DFT results

r2SCAN + T-matrix and Boltzmann transport run on wurtzite AlN, substitutional Fe on the Al site, charge +1, 4 unpaired electrons, no free-carrier scattering, 1e20 defects/cm³ (remark: this method missed its lab check on dopants that give free carriers; leaves out scattering by the defect's spin or reorientation; sensitive to a small gap between the defect's levels) finished: average defect scattering rate of 2 THz phonons from mass contrast alone = 0.14 ns⁻¹, average defect scattering rate of 3 THz phonons from mass contrast alone = 0.87 ns⁻¹, average defect scattering rate of 4 THz phonons from mass contrast alone = 3.7 ns⁻¹, average defect scattering rate of 6 THz phonons from mass contrast alone = 53 ns⁻¹, average defect scattering rate of 8 THz phonons from mass contrast alone = 53 ns⁻¹, average defect scattering rate of 12 THz phonons from mass contrast alone = 41 ns⁻¹
B2GP-PLYP-D3(BJ)//ωB97X-D3(BJ) run on dissociative ionization of gaseous TiF2(NH3) into TiF(NH3) + F⁺ + 2 e⁻ by electron impact (remark: not checked against measurements; a ground state's spin is unsure) finished: thermochemical onset at 0 K = 24.09 eV
harmonic transition-state theory on RPBE//rev-vdW-DF2 run on surface reaction CHCHCCHC_ads → CCHCCHC_ads + H_ads on single-crystal Rh(111) finished: 200 °C forward rate constant, log10(k/s⁻¹) = 5.6, 300 °C forward rate constant, log10(k/s⁻¹) = 7.0, 400 °C forward rate constant, log10(k/s⁻¹) = 7.9, log₁₀(k_−1/s⁻¹), reverse step, per site with θ = 1 for each reacting adsorbate, T = 300 °C = 8.9
HSE run on substitutional fluorine impurity (F_O) in an amorphous oxide of In and Ga in the atomic ratio 2:1, mean over 5 sites with 1 In + 1 Ga around the defect's anion, Fermi level at the conduction band minimum, against ½F2 and ½O2 (remark: a learned potential made the glass; not checked against measurements; some of its traps are shallow in r2SCAN, and may ionise in a larger cell) finished: formation energy at charge -1 = 1.08 eV
r2SCAN with semicore states run on amorphous-phase InGaZnO4, 24 Ga atoms, defect-free, quenched sample 2 (remark: such values missed their lab check; a learned potential made the glass) finished: mean absolute ⁷¹Ga quadrupolar coupling constant C_Q over all sites = 19.5 MHz, mean absolute ⁷¹Ga quadrupolar coupling constant C_Q over the 17 sites coordinated by 4 O atoms = 19.8 MHz, mean absolute ⁷¹Ga quadrupolar coupling constant C_Q over the 7 sites coordinated by 5 O atoms = 18.9 MHz
DLPNO-CCSD(T)/CBS//B3LYP-D4 plus ωB97M-V/SMD solvation run on breaking of the silicon-silicon bond in Si(SiH3)2(OH)-SiH3 (a molecular model of silicon) by the F⁻ ion in water, 1 further explicit water, etchant at 1 mol/L, associative path (remark: this method missed its lab check; with so few waters the separated reactants lie too high, so the etchant seems too reactive) finished: relative Gibbs energy of the pre-reactive complex (25 °C, separated reactants as zero) = -11.9 kJ/mol, first transition-state free energy referenced to the reactants at infinite separation (silicon–fluorine bond formation, 25 °C) = 7.8 kJ/mol, ΔG of the first intermediate (adduct) vs. separated reactants at 25 °C = 3.7 kJ/mol, free energy of the Si–Si cleavage transition state TS2 at 25 °C relative to the reactants at infinite separation = 27.8 kJ/mol, Gibbs energy of the 2nd intermediate with respect to the infinitely separated reactants at 25 °C (bond ruptured, new group attached to the centre) = 14.7 kJ/mol, Gibbs free energy of the product complex relative to the separated reactants at 25 °C = -82.9 kJ/mol
DD-PBE0 on HSE06 geometries run on 4H-SiC (space group No. 186), substitutional Fe on the Si site, 4H polytype, charge -1, spin 5/2, on the hexagonal site of Si, about C3v symmetry, nucleus: C with 4 Si at 1.87 to 1.89 Å, 4.77 Å from the atom with the most spin, mean of 6 alike finished: isotropic HFCC for ¹³C = 1.89 MHz, anisotropic ¹³C HFC A_aniso (A∥ = A_iso + 2A_aniso) = 0.50 MHz, local spin population from Voronoi analysis = 0.016 electrons
r2SCAN+rVV10//rev-vdW-DF2 run on the reaction 3/2 [RhCl(CO)2]2(g) + 11/2 SiH4(g) → Rh3Si4(s) + 3/2 SiCl2(g) + 6 CO(g) + 11 H2(g) (remark: this method missed its lab check, putting depositions too far uphill) finished: reaction energy without zero-point or thermal corrections = -0.51 eV, Gibbs reaction energy at 200 °C, all gases at 1 bar each = -7.97 eV, Gibbs reaction energy at 300 °C, all gases at 1 bar each = -9.36 eV, Gibbs reaction energy at 400 °C, all gases at 1 bar each = -10.77 eV
rev-vdW-DF2 run on Mo in place of one Ru atom 0.7 Å below the Ru(10-10) surface finished: Δz of Mo from the topmost clean-surface atoms (positive outward) = -0.69 Å, Mo off-centering distance = 0.00 Å, nearest Mo–Ru separation = 2.63 Å, net charge on molybdenum (Bader partitioning) = 0.69 e, maximum host-atom displacement Δr_max = 0.04 Å
transition-state theory on rev-vdW-DF2//r2SCAN+rVV10 run on bare W(110) surface, H2O adsorbed on a full inhibitor layer of hexanethiol (bound by HexSH → C6H13S* + ½ H2; 6.1 per nm²), 1.48 nm² cell, gas at 10 Pa (remark: r2SCAN+rVV10 missed its lab check on layers' densities and losses; includes a rearrangement of the surface; the reference surface relaxed to a lower form) finished: log10 θeq of the intact molecule at 250 °C, neglecting reactions = -11.7
transition-state theory on r2SCAN+rVV10 run on amorphous SiO2 with 4.1 OH per nm², reaction O-H* + Hf(NMe2)4 → O-Hf(NMe2)3* + HNMe2 (Hf(NMe2)4 = tetrakis(dimethylamido)hafnium) at a full inhibitor layer of methanesulfonic acid (bound by MeSO3H + OH* → CH3SO3* + H2O; 3.4 per nm²), less one molecule per cell,, 1.45 nm² cell, gas at 10 Pa (remark: not checked against measurements; an unconfirmed saddle; one patch of a glass that a learned potential made; the slab has a lower form; with estimated vibrations) finished: log10(r_net / s⁻¹) per site at 150 °C, competing reactions neglected = 2.2, log10(r_net / s⁻¹) per site at 250 °C, competing reactions neglected = 0.7, log10(r_net / s⁻¹) per site at 350 °C, competing reactions neglected = -0.3
scalar-relativistic MP2 run on gallium–palladium neutral-atom pair in isolation, lowest electronic state found, relative to the separate atoms (remark: not checked against measurements) finished: interaction energy at a separation of 0.7 Å = 642.1 eV, interaction energy at a separation of 0.8 Å = 389.9 eV, interaction energy at a separation of 0.9 Å = 244.4 eV, interaction energy at a separation of 1 Å = 155.1 eV, interaction energy at a separation of 1.1 Å = 97.03 eV, interaction energy at a separation of 1.2 Å = 59.40 eV
r2SCAN+rVV10 run on unsupported ultrathin film of rutile-phase GeO2 (P42/mnm) consisting of 6 cation planes parallel to (101), 2×1 cell, with 1 H2O taken up on each face per 46 Å² cell (remark: not checked against measurements; sensitive to the arrangement of H; the k-mesh can miss a band edge) finished: IP (average of both sides) = 7.80 eV, mean of the top- and bottom-surface EAs = 5.66 eV, calculated Eg (counting any surface states) = 2.14 eV
r2SCAN+rVV10 run on one Pd atom on free-standing single-layer h-BN with one missing B atom, under 2% biaxial tensile strain (remark: not checked against measurements; leaving the opening costs more) finished: Eb for penetration through the sheet, from the landing site = 1.32 eV
r2SCAN-D4/SMD//B3LYP-D4 with no outer waters run on the aqueous equilibrium [Fe(H2O)6]³⁺ + C7H3NO4²⁻ ⇌ [Fe(C7H3NO4)(H2O)3]⁺ + 3 H2O, ligand, in any protonation state: dipicolinate (remark: the same calculation in ωB97M-V/SMD missed its lab check; the method's mean absolute error on like measurements is 8.8 log units) finished: base-10 logarithm of the binding constant K at 25 °C = 35.3
GGA-PBEsol run on β-Si3N4(0001) covered with OH (6.0 nm⁻²) and NH (6.0 nm⁻²), band of the Si-O stretch of OH bonded to Si (mixed with the antisymmetric Si-N stretch of NH bonded to two Si; motion of the slab's own bonds; 15 modes per cell), 1.5 nm² cell (remark: such values missed their lab check in r2SCAN+rVV10) finished: intensity-weighted band centre (harmonic) = 922 cm-1
r2SCAN+rVV10 run on Si-doped t-ZrO2 (P42/nmc, 3.12% Si on cation sites), stress-free, one quasi-random Zr31SiO64 cell (remark: not checked against measurements) finished: calculated Eg (counting any defect levels) = 4.57 eV
r²SCAN run on monoclinic HfO2, substitutional Fe on the Hf site, in its lowest form at each charge (remark: not checked against measurements) finished: relaxation volume of the defect with charge -2, electron chemical potential at the VBM = 3.8 Å^3, Ω_rel for q = -2 with EF at the conduction-band minimum = 2.1 Å^3
rev-vdW-DF2 run on the reaction MoOI3* → MoI3* + O* on Si-terminated tetragonal MoSi2(112) (remark: this method missed its lab check; the saddle has no imaginary mode on a rigid slab; further bonds break past the saddle) finished: forward activation barrier from the adsorbed reactant = 0.09 eV
r²SCAN run on heavily nitrogen-doped 4H-SiC (P6_3mc) with 0.781% carbon-site substitution (3.8×10²⁰ cm⁻³), periodic array of neutral dopants, site beside 4 Si (hexagonal), at the undoped r2SCAN lattice, site symmetry 3m, no spin-orbit coupling (remark: not checked against measurements; another form is close in energy, and other methods may prefer it) finished: Fermi level referenced to the CBM in the charged, jellium-compensated undoped cell with as many conduction electrons = 0.212 eV
PBEsol ΔSCF on r2SCAN+rVV10 geometries run on pristine TiN (100) facet, surface Ti atom (bonded to 6 N; 2.2 Å below the surface's top heavy atom; one of 13 alike) (remark: its lab check passed, but had no case like this; its calibration, in a metal, may not carry over) finished: Ti 2p3/2 XPS peak position on a Fermi-referenced binding-energy scale calibrated with one measured line = 454.61 eV
CCSD(T)//ωB97X-D3(BJ) run on the gas-phase dissociative electron attachment e⁻ + ZnCl(OH) → ZnCl⁻ + OH (remark: not checked against measurements) finished: thermochemical onset at 0 K = 2.14 eV
HSE06 on r2SCAN geometries run on amorphous In-Zn oxide (In:Zn = 1:2), O atom (bonded to 2 In and 2 Zn at 2.02 to 2.16 Å), defect-free, quenched sample 1 (remark: such values missed their lab check; a learned potential made the glass) finished: ¹⁷O quadrupolar coupling constant C_Q = 1.89 MHz
ωB97M-V//PBE0-D3(BJ) in PySCF run on gas-phase reaction InH2(OMe) → InH + MeOH (remark: not checked against measurements) finished: ΔH^‡(298 K), single step = 185.3 kJ/mol
PBE0-D3(BJ)/SMD//B3LYP-D4 with no outer waters run on displacement of H2O from neutral [FeF3(H2O)3] by F⁻ in water to give the [FeF4(H2O)2]⁻ anion (remark: the same calculation in ωB97M-V/SMD missed its lab check; the method's mean absolute error on like measurements is 8.8 log units) finished: base-10 logarithm of the binding constant K at 25 °C = 15.6
HSE06+rVV10 on r2SCAN+rVV10 geometries run on single Sr adatom on a free-standing pristine 1T-TiS2 monolayer (remark: the same calculation in r2SCAN+rVV10 missed its lab check) finished: binding energy at the most stable site, relative to the free atom (positive = bound) = 4.42 eV, energy at the top of the pass-through barrier, relative to the atom far from the sheet = 0.50 eV
scalar-relativistic ωB97M-V run on rhodium–cadmium neutral-atom pair in isolation, lowest electronic state found, relative to the separate atoms (remark: not checked against measurements) finished: interaction energy at a separation of 0.8 Å = 589.6 eV, interaction energy at a separation of 0.9 Å = 360.8 eV, interaction energy at a separation of 1 Å = 230.9 eV, interaction energy at a separation of 1.1 Å = 150.6 eV, interaction energy at a separation of 1.2 Å = 98.66 eV, interaction energy at a separation of 1.3 Å = 64.63 eV
PBEsol ΔSCF on r2SCAN+rVV10 geometries run on clean NiSi(010) surface (indexed in Pnma with b as the shortest axis), C atom (bonded to 2 F and C, and to Si of the surface; one of 2 alike) of intact adsorbed hexafluorobutadiene, coverage 0.89 per nm² (remark: its lab check passed, but had no case like this; the thin slab distorts; the surface is metastable, as it has a lower form; at best metastable, as a reacted form is lower) finished: C 1s XPS peak position on a Fermi-referenced binding-energy scale calibrated with one measured line = 288.27 eV
rev-vdW-DF2 run on CH3CC* → CH2CC* + H* on the Sc/Si-terminated ScSi(010) surface (lattice constants c < a < b) (remark: this method missed its lab check) finished: forward activation barrier from the adsorbed reactant = 0.82 eV
r2SCAN+rVV10 run on chlorine-passivated germanium (110) surface, reaction GeH4(g) + Cl* → GeH3* + HCl(g) (exchange with a surface group; the two bonds swap partners) at a surface Ge atom, 1.36 nm² cell (remark: includes the strain of a crowded layer) finished: Ge-Ge bond length of the newly formed bond in the product = 2.47 Å
PBE0-D3(BJ)//ωB97X-D3(BJ) run on the gas-phase dissociative ionization e⁻ + AgCl(NH3) → AgCl + NH3⁺ + 2 e⁻ (remark: not checked against measurements) finished: thermochemical onset at 0 K = 11.28 eV
CCSD(T)//ωB97X-D3(BJ) run on gaseous BCpCl2, name: dichloro(cyclopentadienyl)borane (remark: not checked against measurements) finished: vertical IP = 8.90 eV, adiabatic ionization potential = 8.58 eV, electron affinity E(optimized neutral) − E(optimized anion) = 0.76 eV, anion VDE = 1.58 eV